First-principles data

silicon (#227), ordered alloy with Se substituting for 1 of 16 Si atoms, charge-neutral Si15Se cell with R3m symmetry, sheared on the (111) plane in the [11-2] direction, remaining stresses relaxed to zero / DFT (r2SCAN) (remark: the structure may change to another form before the highest stress; the cell distorts with no load, and only one orientation of that was followed; a metastable form, as the cell has a lower one with no load) / Si-Se bond length (most elongated bond of this type) under a shear strain of 12.2% 2.591 Å / Si-Se bond length (most elongated bond of this type) under a shear strain of 15.8% 2.607 Å / Si-Se bond length (most elongated bond of this type) under a shear strain of 19.2% 2.614 Å / Si-Se bond length (most elongated bond of this type) under a shear strain of 22.8% 2.607 Å / Si-Se bond length (most elongated bond of this type) under a shear strain of 26.2% 2.595 Å / Si-Se bond length (most elongated bond of this type) under a shear strain of 29.8% 2.600 Å